Simulation summary

Q: What does PBEsol+D3(BJ) give for montroydite (mercuric oxide) (under biaxial strain of -2% in the (001) plane) (remark: doubtful: it relaxed to a cell whose proportions differ from the given one's by over 8%)?
A: The minimum optical phonon frequency ω_min at the Γ point (imaginary modes negative) is 38.01 1/cm.

Q: What does PET-OMAD-S (machine-learned potential) give for ordered Ta0.5Nb0.5Pd2 [Pmmm]?
A: The minimum optical phonon frequency ω_min at the Γ point (imaginary modes negative) is 76.16 1/cm.

Task: estimate the optPBE-vdW result for CrB-type yttrium monosilicide (uniaxial [010] strain of -4.5%).
Answer: minimum optical phonon frequency ω_min at the Γ point (imaginary modes negative) 151.2 1/cm

Task: estimate the PET-OMat-S (machine-learned potential) result for cubic scandium nitride (under biaxial strain of +1.5% in the (110) plane).
Answer: minimum optical phonon frequency ω_min at the Γ point (imaginary modes negative) 226.9 1/cm

Q: What does EAM (force field) give for Ni4PdCo [Cmmm] (under biaxial strain of +2.25% in the (001) plane)?
A: The minimum optical phonon frequency ω_min at the Γ point (imaginary modes negative) is 125.4 1/cm.

Q: What does hybrid DFT (HSE06) give for MgPb2N6C6O6 [R-3] (constrained to the Ba2MgN6C6O6 lattice)?
A: The minimum optical phonon frequency ω_min at the Γ point (imaginary modes negative) is 16.81 1/cm.

Q: What does DFT (r2SCAN) give for Mo4Ti3Ta [Pmmm]?
A: The minimum optical phonon frequency ω_min at the Γ point (imaginary modes negative) is 73.37 1/cm.

Task: estimate the B3LYP+SOC result for IrN2 (iridium pernitride) [P21/c] (uniaxial [100] strain of +1.5%).
Answer: minimum optical phonon frequency ω_min at the Γ point (imaginary modes negative) 172.1 1/cm

Q: What does DFT-PBEsol give for Al2Zn2MgSr [P-3m1]?
A: The minimum optical phonon frequency ω_min at the Γ point (imaginary modes negative) is 68.25 1/cm, the basal-plane resistivity due to electron-phonon scattering at room temperature is 17.84 μΩ-cm, the e-ph resistivity at room temperature (I ∥ c) is 26.82 μΩ-cm, the total EPC strength λ is 0.454 and the electronic MFP λ_e (T = 300 K) is 8.371 nm.

Q: What does DFT-PBEsol give for Ga2In2As3Sb [P3m1] (under 1.5 GPa pressure)?
A: The minimum optical phonon frequency ω_min at the Γ point (imaginary modes negative) is 24.86 1/cm.

Task: estimate the DFT (r2SCAN) result for InCuNiHf [F-43m] (under biaxial strain of -2% in the (001) plane).
Answer: minimum optical phonon frequency ω_min at the Γ point (imaginary modes negative) 132.0 1/cm

Task: estimate the DFT-PBEsol result for Pd3O8 [R-3].
Answer: minimum optical phonon frequency ω_min at the Γ point (imaginary modes negative) 132.0 1/cm

Task: estimate the DFT (r2SCAN) result for Au2TaMg [Pmmm].
Answer: minimum optical phonon frequency ω_min at the Γ point (imaginary modes negative) 73.32 1/cm

Task: estimate the DFT-PBEsol result for ZnSiN2 (zinc silicon nitride) [R-3m] (under 2 GPa pressure).
Answer: minimum optical phonon frequency ω_min at the Γ point (imaginary modes negative) 100.0 1/cm, mean phonon thermal conductivity κ_ph at a temperature of 300 K 13.74 W/m-K, lattice thermal conductivity perpendicular to the c axis at room temperature 17.47 W/m-K and orientation-averaged phonon thermal conductivity at room temperature for isotopically pure material 14.08 W/m-K

Task: estimate the hybrid DFT (HSE06) result for ScSbSe [P4/nmm] (+4.5% uniaxial strain along [001], other dimensions held).
Answer: minimum optical phonon frequency ω_min at the Γ point (imaginary modes negative) 47.27 1/cm

Task: estimate the PET-OMat-S (machine-learned potential) result for PdYP [P63/mmc].
Answer: minimum optical phonon frequency ω_min at the Γ point (imaginary modes negative) 57.77 1/cm